compound & case & method & remark & result \\
\hline
oxygen vacancy near the a-La2O3/a-SiO2 interface & 3.1 Å from interface 1 in a-La2O3, coordinated by 4 La & HSE06 hybrid DFT & one site in one model; the glass itself may hold the carrier; this method missed its lab check & thermodynamic transition level ε(+1/0) relative to the valence band maximum of amorphous La2O3 4.14 eV; CTL (+1/0) depth below the a-La2O3 CBM 0.58 eV; thermodynamic transition level ε(+1/0) relative to the valence band maximum of amorphous SiO2 6.25 eV; CTL (+1/0) depth below the a-SiO2 CBM 1.22 eV \\
oxygen vacancy near the a-La2O3/a-HfO2 interface & 5.8 Å from interface 2 in a-La2O3, coordinated by 4 La & HSE06 hybrid DFT & one site in one model; the glass itself may hold the carrier; a lower electronic state wasn't relaxed; includes a wider rearrangement of the stack; not converged with the cell's size; this method missed its lab check & thermodynamic transition level ε(+1/0) relative to the valence band maximum of amorphous La2O3 3.72 eV; CTL (+1/0) depth below the a-La2O3 CBM 1.01 eV; thermodynamic transition level ε(+1/0) relative to the valence band maximum of amorphous HfO2 4.43 eV; CTL (+1/0) depth below the a-HfO2 CBM 1.13 eV \\